Computed values

According to vdW-DF-cx, cubic MgGa3 (#221) (remark: doubtful) has a density of states N(E) averaged over approximately EF ± 0.4 eV of 0.430 states/eV per atom. At the HSE level, Ga4Al2PSb4As (P1) shows an average distance from Sb to its 4 nearest neighbors of 2.648 Å. At the HSE level, cubic Rh3Ga(311) surface (#221) (11.4 Å thick layer) shows a density of states N(E) averaged over approximately EF ± 0.2 eV of 0.630 states/eV per atom. According to MS-PBEl, CsK2At3 (P-3m1) has a CBM effective mass of 0.31 m₀.